Calculations on diffusion of the pair of substitutional Al and a vacancy on Ti sites along the Σ5 (001) twist grain boundary in rock-salt TiN with DFT-PBEsol (remark: not checked against measurements) yield a segregation energy from the same defect in bulk TiN (negative if bound) of -1.22 eV.